{"formula": "NaAg2Bi3ZrS8", "sg": "C2/m", "xc": "B1WC", "remark": "doubtful: it includes the strain energy of another functional's geometry", "E_mix (ref. Ag3Bi3ZrS8 and Na3Bi3ZrS8, both R-3m) [meV atom⁻¹]": 6.034}
{"formula": "Na2AgBi3ZrS8", "sg": "C2/m", "xc": "B1WC", "remark": "doubtful: it includes the strain energy of another functional's geometry", "E_mix (ref. Ag3Bi3ZrS8 and Na3Bi3ZrS8, both R-3m) [meV atom⁻¹]": 5.996}